Computed values

1. gaseous Fe(CO)3(py)⁻, doublet, anion of: tricarbonyl(pyridine)iron: r²SCAN-D4//ωB97X-D3(BJ) electronic energy difference E(quartet) − E(doublet) 0.64 eV